[LAK + Landauer transport] C interstitial at an asymmetric CSL boundary in bcc Mo, Σ = 17, θ = 61.9°, boundary planes (1 5̄ 5)/(7̄ 1̄ 1), site at rank 7 of 64 in descending stability according to a machine-learned interatomic potential, solute atoms per area 0.71 nm⁻² (remark: the same calculation in r2SCAN missed its lab check on pure metals' clean boundaries): additional specific resistance due to the solute = -0.037 fΩ m², area-normalized resistance = 0.988 fΩ m², average electron reflection coefficient, incident from the (1 5̄ 5) grain = 52.1 %, average electron reflection coefficient, incident from the (7̄ 1̄ 1) grain = 54.9 %, Landauer conductance divided by cross-sectional area = 0.5415 ×10¹⁵ S/m²
[LAK + Landauer transport] H at the Σ5 (210)[001] symmetric tilt grain boundary in fcc Cu, interstitial solute, 7.0×10¹⁴ atoms/cm² (remark: the same calculation in r2SCAN missed its lab check on pure metals' clean boundaries): additional specific resistance due to the solute = 0.163 fΩ m², area-normalized resistance = 0.309 fΩ m², average probability of electron reflection = 26.3 %, Landauer conductance divided by cross-sectional area = 0.8504 ×10¹⁵ S/m²
[PBEsol + Landauer transport] H at the Σ7 (213̄0)[0001] STGB of Ru (hcp), interstitial solute, 3.28×10¹⁴ atoms/cm² (remark: the same calculation in r2SCAN missed its lab check on pure metals' clean boundaries): additional specific resistance due to the solute = 0.014 fΩ m², area-normalized resistance = 0.594 fΩ m², average probability of electron reflection = 46.4 %, Landauer conductance divided by cross-sectional area = 0.7810 ×10¹⁵ S/m²